Computed values

Formula	Symmetry	Theory	Remark	Result
HfTa$_{7}$	P4/mmm	MACE-MPA-0 (machine-learned potential)	without LO-TO splitting	highest-frequency Γ mode without LO–TO splitting 141 cm-1
YbAg$_{2}$	Fd-3m	DFT (r2SCAN)	doubtful: two programs disagree under PBEsol	average DOS within approximately ±0.2 eV of the Fermi level 0.620 states/eV per atom
KAuSe$_{2}$	P4/mbm	DFT (r2SCAN)	-	B$_{0}$ 25 GPa
MgCd3SeTe3	R3m	DFT (PBEsol)	-	calculated min. direct gap 0.770 eV
Hf$_{3}$TaSiGe	Ama2	PET-OMat-S (machine-learned potential)	-	isotropic aggregate V$_{S}$ 2.829 km s⁻¹; Debye temperature from elastic constants 353.5 K
Sr$_{2}$MgSO$_{6}$	Fm-3m	DFT (PBEsol)	-	isotropic Poisson ratio (VRH) 0.222; v$_{L}$ (polycrystal) 7.492 km s⁻¹; isotropic aggregate V$_{S}$ 4.480 km s⁻¹; Debye temperature from elastic constants 672.0 K
Pb$_{3}$SnSe$_{4}$	I-42m	hybrid DFT (HSE06)	-	calculated bandgap energy 0.00 eV
Ba$_{4}$Bi$_{2}$S	I4/mmm	DFT (PBEsol)	-	average electron effective mass 0.09 m₀